Simulation summary

OH-terminated m-HfO2(-111) (terminal OH: 2.3 nm⁻², bridging OH: 2.3 nm⁻²), surface Hf atom (bonded to 6 O, and to O and C of the adsorbate; 1.6 Å below the adsorbate-free surface's top heavy atom) beside intact adsorbed CO2, coverage 0.76 per nm²; HSE06 ΔSCF on r²SCAN+rVV10 geometries (remark: its lab check passed, but had no case like this; its calibration, in a metal, may not carry over; at best metastable, as a reacted form is lower; less sure for a transition metal in a compound); Hf 4f7/2 core-electron binding energy (CEBE) from the adsorbate-free substrate's vacuum level on a scale anchored to one measured line: 21.67 eV